First-principles data

SevenNet-l3i5 (machine-learned potential) run on Cl6Cs2MnTl (space group Fm-3m), neutral antisite Tl on the Cs sublattice, pure-element reservoirs, 40-atom supercell finished: formation energy = 2.35 eV
r²SCAN+SOC run on Ge3C2 (space group I-4m2), neutral Ge vacancy (site 4 of 4), 50-atom cell, Ge-rich (remark: doubtful: it includes the strain energy of another functional's geometry) finished: formation energy = -4.56 eV
PET-MAD-S 1.6 (machine-learned potential) run on Ga3Al5N7P (space group P3m1), neutral Al-on-Ga antisite (site 1 of 3), 48-atom cell, from the pure elements finished: formation energy = -1.94 eV
r²SCAN run on Ca3Mg4Sr (space group P4/mmm), neutral antisite Ca on the Sr sublattice, pure-element reservoirs, 32-atom supercell finished: formation energy = -0.07 eV
PET-OMat-S (machine-learned potential) run on Sc2V2GeSi (space group P4mm), neutral Sc-on-V antisite, 24-atom cell, from the pure elements finished: formation energy = 0.47 eV
GAM run on CuGaIrPd (space group F-43m), neutral antisite Cu on the Ga sublattice, pure-element reservoirs, 32-atom supercell finished: formation energy = 2.35 eV
GGA-PBEsol run on Hf5In3 (space group P63/mcm), neutral Hf monovacancy (8-fold site), 32-atom simulation cell, In-rich chemical potentials finished: formation energy = 1.86 eV
GGA-PBEsol run on Cr4GaNiS8 (space group F-43m), neutral antisite Ni on the Cr sublattice, pure-element reservoirs, 28-atom supercell finished: formation energy = 1.01 eV
r²SCAN run on SnGe3Si10 (space group R3m), neutral Ge vacancy (site 1 of 3), 42-atom cell, from the pure elements finished: formation energy = 3.77 eV
HSE run on Au5Cu3Sn8 (space group P-3m1), neutral B interstitial defect, pure-element reservoirs, 48-atom supercell (remark: doubtful: it includes the strain energy of another functional's geometry) finished: formation energy = 3.09 eV
GGA-PBEsol run on Au5In3 (space group Cmcm), neutral In monovacancy (9-fold site), 32-atom simulation cell, Au-rich chemical potentials finished: formation energy = 1.00 eV
rVV10 run on manganese disulfide (space group Pm), neutral S self-interstitial, 24-atom simulation cell, Mn-rich chemical potentials finished: formation energy = 2.66 eV